Computed values

GaBP2 (#156) (+3% equibiaxial strain in (0001), other strain components zero) was studied in GGA-PBEsol, where its mean distance to the nearest neighbour equals 2.104 Å, its shortest distance from P to its first shell of neighbours equals 1.986 Å and its longest distance from P to its first shell of neighbours equals 2.356 Å.
Li2CP2 (#139) was studied in DFT-LDA, where its volume equals 22.7 Å³ per atom.
Within GGA-PBEsol, ordered RbI0.5Br0.5 (#123) is found to have a bulk modulus of 12 GPa.
Within GGA-PBEsol, GePdSi (#129) is found to have a density of 7.154 g/cm³, a mean distance to the nearest neighbour of 2.534 Å, a lattice constant a of 3.381 Å, a lattice constant c of 8.414 Å and a mean distance from the Ge site to its 9 nearest neighbours of 2.747 Å.